{"formula": "underdense amorphous InGaZnO4 of density 4.75 g/cm³", "case": "O atom (bonded to 2 In and 1 Ga at 1.83 to 2.14 Å), defect-free, melt-quenched sample 2", "xc": "r²SCAN", "remark": "such values missed their lab check; a learned potential made the glass", "¹⁷O C_Q [MHz]": 4.93, "electric field gradient asymmetry parameter": 0.35}